Calculated properties

With r²SCAN+rVV10, we obtain for CsCd2I5 (P21/m) a ρ of 4.79 g/cm^3, a signed distance to the hull of all other phases (positive above) of 53 meV/atom and a cohesive energy of the solid of 2.28 eV/atom. Calculations on the Sr-In-Sn compound SrIn2Sn2 (P-3m1) with r²SCAN+rVV10 yield a ρ of 5.93 g/cm^3, a signed distance to the hull of all other phases (positive above) of 8 meV/atom, a cohesive energy of the solid of 3.22 eV/atom and a N(E_F) of 0.18 per eV per atom. Calculations on Nb4CuSi (niobium copper silicide) (P4/mcc) with r²SCAN yield a ρ of 7.93 g/cm^3, a signed distance to the hull of all other phases (positive above) of 52 meV/atom, a cohesive energy of the solid of 6.00 eV/atom and a N(E_F) of 0.85 per eV per atom. Calculations on normal spinel magnesium indium sulfide with r²SCAN+rVV10 yield a ρ of 4.07 g/cm^3, a signed distance to the hull of all other phases (positive above) of -10 meV/atom and a cohesive energy of the solid of 3.83 eV/atom. Experimentally, MgIn2S4 (Fd-3m) has a density of 4.132 g/cm³ (spinel, X-ray density). Calculations on K3Cu3As2 (R-3m) with r²SCAN yield a ρ of 3.89 g/cm^3, a signed distance to the hull of all other phases (positive above) of -18 meV/atom and a cohesive energy of the solid of 2.89 eV/atom. With r²SCAN, we obtain for the Ca-Cu-Zn compound Ca3Cu4Zn4 (Immm) a ρ of 5.23 g/cm^3, a signed distance to the hull of all other phases (positive above) of 69 meV/atom, a cohesive energy of the solid of 2.68 eV/atom and a N(E_F) of 0.38 per eV per atom. With PBEsol, we obtain for Ruddlesden–Popper Sr3Ti2O7 (I4/mmm) a ρ of 5.12 g/cm^3 and a signed distance to the hull of all other phases (positive above) of -2 meV/atom. With r²SCAN, we obtain for SbSc3Se2 (C2/c) a ρ of 5.20 g/cm^3, a signed distance to the hull of all other phases (positive above) of 42 meV/atom, a cohesive energy of the solid of 4.85 eV/atom and a N(E_F) of 0.52 per eV per atom. With r²SCAN, we obtain for PbZrO4 (lead zirconium oxide) (P21212) a ρ of 7.85 g/cm^3, a signed distance to the hull of all other phases (positive above) of 34 meV/atom and a cohesive energy of the solid of 5.60 eV/atom. With r²SCAN+rVV10, we obtain for ZnTe (F-43m) a ρ of 5.70 g/cm^3, a signed distance to the hull of all other phases (positive above) of -363 meV/atom and a cohesive energy of the solid of 2.63 eV/atom. Experimentally, ZnTe (F-43m) has a density of 5.7 g/cm³ (300 K) and a cohesive energy of 104.6 kcal/mol (atomization energy per formula unit). Calculations on spinel CdCr2S4 (Fd-3m) with r²SCAN yield a ρ of 4.21 g/cm^3, a signed distance to the hull of all other phases (positive above) of -38 meV/atom and a cohesive energy of the solid of 3.85 eV/atom. Experiment gives CdCr2S4 (Fd-3m) a density of 4.23 g/cm³ (spinel, experimental density). With r²SCAN, we obtain for Heusler InNi2Sc a ρ of 7.65 g/cm^3, a signed distance to the hull of all other phases (positive above) of 7 meV/atom, a cohesive energy of the solid of 4.39 eV/atom and a N(E_F) of 0.58 per eV per atom. Calculations on the La-Ir-Ga compound La2IrGa (P21/m) with r²SCAN yield a ρ of 8.52 g/cm^3, a signed distance to the hull of all other phases (positive above) of 38 meV/atom, a cohesive energy of the solid of 5.20 eV/atom and a N(E_F) of 0.80 per eV per atom. Calculations on In7GaSb8 (F-43m) with r²SCAN+rVV10 yield a ρ of 5.66 g/cm^3, a signed distance to the hull of all other phases (positive above) of 7 meV/atom, a cohesive energy of the solid of 2.94 eV/atom and a N(E_F) of 0.00 per eV per atom. Calculations on LuYO2(O2) (Cm) with r²SCAN yield a ρ of 7.26 g/cm^3, a signed distance to the hull of all other phases (positive above) of 17 meV/atom and a cohesive energy of the solid of 6.51 eV/atom. Calculations on HfFeAl (Cmcm) with r²SCAN yield a ρ of 9.21 g/cm^3, a signed distance to the hull of all other phases (positive above) of 7 meV/atom, a cohesive energy of the solid of 5.27 eV/atom and a N(E_F) of 0.40 per eV per atom.